First-principles data

## gaseous SbCl3(thf), name: trichloro(tetrahydrofuran)antimony
ωB97M-V//ωB97X-D3(BJ) results
Cl 3p character of the vertically ionized orbital: 48 %
Sb 5p character of the vertically ionized orbital: 20 %
Sb 5s character of the vertically ionized orbital: 19 %
O 2p character of the vertically ionized orbital: 7 %
rms radius of the orbital vacated by ionization without geometry relaxation: 2.3 Å